Computed values

compound; method; remark; stacking fault energy [J/m²]
superlattice extrinsic stacking fault on (1 1 1) with displacement vector 1/3[-1 -1 2] on each of two planes in L12 Al3Lu; RPBE; not checked against measurements; 0.045